DFT results

* TaAlO4 [No. 36], on the lattice of ScTaO4: PBE (remark: doubtful: the result may have an error that comes from the set-up or the analysis) average distance from the Al site to its 7 nearest neighbors 2.287 Å
* AlAuSSe [No. 160]: PBE+D3(BJ) (remark: doubtful) average distance from the Al site to its 7 nearest neighbors 2.868 Å